DFT results

formula & symmetry & system & functional & remark & magnetic moment per atom [Bohr magnetons per atom] & measured \\
\hline
erbium arsenide & Fm-3m, cubic & - & PBEsol & not the ground state & 1.38 & - \\
MoFe2B4 & Immm, orthorhombic & (0 0 1) slab, thickness t = 18.7 Å & r²SCAN & - & 0.38 & - \\
L12 Fe3Pt & Pm-3m & - & r²SCAN & - & 2.32 & saturation moment per atom = 2.24 μB (Cu3Au type, 0 K, ordered state) \\
PdNi & P-3m1, trigonal & (10-10) slab, thickness t = 9.2 Å & PBEsol & - & 0.50 & - \\
Pr2Co2I & P63/mmc & - & LDA & - & 0.00 & - \\
BaCr2As2 & I4/mmm & (101) surface, 7.6 Å film & PBEsol & not the ground state; doubtful & 0.35 & - \\
ramsdellite manganese dioxide & Pnma, orthorhombic & (0 0 1) slab, thickness t = 7.0 Å & PBEsol & not the ground state & 1.00 & - \\
silver & - & (0001)-oriented film, about 7 Å thick, with cobalt in place of the outermost silver & RPBE & - & 1.22 & - \\
Ni3Ga & - & (111)-oriented film, about 8 Å thick, with germanium in place of the outermost gallium & RPBE & - & 0.18 & - \\
VSn3S8 & P-3m1, trigonal & free-standing 2D crystal, 1L & PBE+D3(BJ) & - & 0.08 & - \\
CoCuAl2 & P4/mmm, tetragonal & (1 1 0) slab, thickness t = 6.1 Å & PBE & doubtful & 0.07 & - \\
Ta & - & (110) film, about 9 Å thick, with Ti for the outermost Ta & PBEsol & - & 0.48 & - \\